Hg3Ga2S2Br4 (Pnnm)
functional: r2SCAN+rVV10
calculated E_gap: 2.48 eV

Li3(N3)Cl2 (C2/m)
functional: r2SCAN
calculated E_gap: 4.99 eV

orthorhombic Sn2OF2 (No. 38)
functional: r2SCAN+rVV10
calculated E_gap: 1.80 eV

perovskite SmRhO3
functional: r2SCAN
remark: 4f levels left out
calculated E_gap: 1.01 eV

rhombohedral Ca3Mg3Ge2S8 (No. 160)
functional: HSE06
calculated E_gap: 1.23 eV

α-HfNI
functional: DD-r2SCANH with spin-orbit coupling
calculated E_gap: 3.07 eV

cubic K4H3Cl (No. 221)
functional: HSE06+D3
calculated E_gap: 4.42 eV

BaPdAl (P213)
functional: PBEsol
calculated E_gap: 0.00 eV

BaPdB2O5 (C2)
functional: r2SCAN
calculated E_gap: 2.13 eV

monoclinic RbKZnPb (No. 11)
functional: HSE06
calculated E_gap: 0.59 eV

orthorhombic As2S3 (No. 33)
functional: r2SCAN+rVV10
calculated E_gap: 2.11 eV
experiment: As2S3 (monoclinic, P21/c): band gap = 2.5 eV

hexagonal Zn3Ga2Al (No. 194)
functional: r2SCAN
calculated E_gap: 0.00 eV

tetragonal PtSO4 (No. 84)
functional: HSE06
calculated E_gap: 4.11 eV

orthorhombic InHSe2 (No. 36)
functional: HSE06
calculated E_gap: 1.94 eV

orthorhombic Cs2PoSeS (No. 44)
functional: HSE06
calculated E_gap: 1.17 eV

trigonal CsBe2Cl5 (No. 157)
functional: r2SCAN+rVV10
calculated E_gap: 6.38 eV

K3TeO4F (P-43m)
functional: HSE06
calculated E_gap: 5.08 eV

orthorhombic SnTe (No. 62)
functional: vdW-DF3-opt2
calculated E_gap: 0.00 eV
experiment: SnTe (phase not stated): band gap = 0.3 eV (8e+20 carriers per cm³, 4.2 K, p-type, tunnelling)

orthorhombic CsCaAlTe3 (No. 63)
functional: DD-r2SCANH with spin-orbit coupling
calculated E_gap: 2.52 eV

orthorhombic CN (No. 58)
functional: HSE06
calculated E_gap: 5.22 eV

Sc2RuZn (Fm-3m)
functional: r2SCAN
calculated E_gap: 0.00 eV

rhombohedral MoTe2 (No. 160)
functional: DD-r2SCANH with spin-orbit coupling
calculated E_gap: 0.86 eV
experiment: MoTe2 (2H): band gap = 1.0 eV (indirect)

monoclinic Sr3O2(O2) (No. 8)
functional: DD-r2SCANH with spin-orbit coupling
calculated E_gap: 6.43 eV

hexagonal Ba3(BO3)P (No. 194)
functional: GW (G₀W₀@r2SCAN)
calculated E_gap: 2.90 eV

monoclinic NaNbTeS (No. 11)
functional: HSE06
calculated E_gap: 0.00 eV

trigonal Al5Si5C6N4 (No. 156)
functional: r2SCAN
calculated E_gap: 0.00 eV

trigonal HfNb4Mo (No. 164)
functional: r2SCAN
calculated E_gap: 0.00 eV

orthorhombic Tl3VO4 (No. 44)
functional: HSE06
calculated E_gap: 3.15 eV

AuOBr (C2/c)
functional: HSE06
calculated E_gap: 0.92 eV

CaB2O4(I)
functional: HSE06
calculated E_gap: 7.13 eV

Sr2Mg2Rh (P21/m)
functional: r2SCAN
calculated E_gap: 0.00 eV

tetragonal LuZn12 (No. 139)
functional: r2SCAN
calculated E_gap: 0.00 eV